{"compound": "boron fluoride oxide (BOF)", "space_group": "Pca21", "method": "mTASK", "computed excess of the least direct gap over the band gap in mTASK [eV]": 0.00}
{"compound": "layered lithium cobalt dioxide", "space_group": "R-3m", "method": "mTASK", "computed excess of the least direct gap over the band gap in mTASK [eV]": 0.04}